Computed values

Compound; Space group; Case; Functional; Result
InYBa2S5(010); Cmc2_1, no. 36; S-terminated, with InS beneath; r²SCAN+rVV10; surface energy σ 0.6 J m-2
Ag2Cd3P10; R3m; C on P's site, site 3a at 0 0 0.53; r²SCAN with HSE06 band edges; "ε(0/-1) − E_v 0.19 eV; E_c − ε(0/-1) 1.33 eV"